Within r2SCAN meta-GGA, In2BP3 (I-4m2) (+1.5% uniaxial strain along [001]) is found to have a unit-cell edge length a of 3.752 Å, a c-axis length of 17.48 Å, a density ρ of 4.501 g/cm^3, an average nearest-neighbor distance of 2.321 Å, a distance from phosphorus to the closest atom in its first coordination shell of 2.151 Å and a first-shell P bond distance (max.) of 2.491 Å.
hexagonal Al6Ga2Co (P-62m, No. 189) was studied in r2SCAN meta-GGA, where its density of states within about 0.2 eV of the Fermi energy equals 0.245 states/eV per atom.
Hf3TiO8 (P-43m) was studied in r2SCAN meta-GGA, where its ν_VRH equals 0.398, its aggregate compressional wave velocity VP equals 5.868 km/s, its polycrystalline transverse sound velocity equals 2.419 km/s and its θD from elastic constants equals 371.0 K.
Within DFT (PBEsol), rhombohedral InNaSe2 (R-3m, No. 166) is found to have a softest optical mode frequency at q = 0 (negative if unstable) of 93.43 1/cm, an average lattice thermal conductivity at 300 K of 1.850 W/mK, a lattice thermal conductivity perpendicular to the c axis at 300 K of 2.260 W/mK, a lattice thermal conductivity κL along c at 300 K of 1.032 W/mK and a mean phonon thermal conductivity κph at 300 K, excluding phonon-isotope scattering of 1.859 W/mK.
tetragonal WSrS4 (I4_1/a, No. 88) was studied in DFT-LDA, where its formation energy equals -1.0 eV per atom.
Within PET-MAD-S 1.6 (machine-learned potential), V3SnN (Pm-3m) is found to have a volume of 13 Å³/atom.
Within r2SCAN meta-GGA, hexagonal NbB4 (P6_3/mmc, No. 194) is found to have a formation energy of -0.2 eV per atom.
tetragonal ordered CdS0.2Te0.8 (I-4, No. 82) was studied in HSE06 hybrid DFT (remark: without LO-TO splitting), where its ω_max(Γ) equals 250 1/cm.
Within DFT-LDA, L12 AlCu3 (Pm-3m, No. 221) is found to have a formation energy of -0.2 eV per atom. As measured, AlCu3 (phase not stated) has a formation enthalpy of -16.8 kcal/mol, or -0.182 eV/atom (298 K).
trigonal Ba2SeH2 (P-3m1, No. 164) (P = 4 GPa) was studied in HSE06 hybrid DFT, where its computed Eg equals 2.9 eV.
Within LAK, rhombohedral ordered CdSe0.5Te0.5 (R-3m, No. 166) is found to have a density of states within about 0.2 eV of the Fermi energy of 0.204 states/eV per atom and a mean Fermi speed of 3.934 10⁵ m/s.
Within PET-MAD-S 1.6 (machine-learned potential), YPtZnAl2 (I4mm) is found to have a volume of 18 Å³/atom.